{"compound": "SrCaNb2N2O4", "space_group": "I4mm", "method": "GGA-PBEsol", "remark": "doubtful: the cell and its end members may not have kept one structure", "energy of mixing from SrNbNO2 and CaNbNO2 in the P4mm structure [meV/atom]": 2.211}